crystal	space group	system	functional	remark	result	experimental value
CISb	#59	-	rev-vdW-DF2	-	computed direct gap Eg,dir 1.503 eV	-
LaAuSbBi	Pmm2	-	DFT (r2SCAN)	doubtful	density of states within about 0.2 eV of the Fermi energy 0.313 states/eV per atom	-
Ca2VCrF10	#2	at 6 GPa	hybrid DFT (HSE06)	-	computed bandgap energy 3.69 eV	-
In8Al	#139	-	PET-OMat-S (machine-learned potential)	without LO-TO splitting	highest Γ-point phonon frequency 116 1/cm	-
SnSTe	#156	-	r²SCAN+rVV10	-	formation energy -0.28 eV atom⁻¹	-
WIr5	Amm2	-2.4% biaxial strain in the (100) plane	DFT (PBEsol)	-	V/N 13.8 A^3/atom	-
alpha-tantalum hemicarbide	-	sheared by +1.12% between the [1-100] and [0001] axes	DFT (LDA)	doubtful: the k-mesh, or the interpolation on it, may be too coarse	density of states within about 0.2 eV of the Fermi energy 0.250 states/eV per atom	-
xenon (Xe)	#229	at 3 GPa	DSH	-	computed direct gap Eg,dir 9.469 eV	Xe (solid, Fm-3m) at ambient pressure: band gap 9.3 eV (55 K)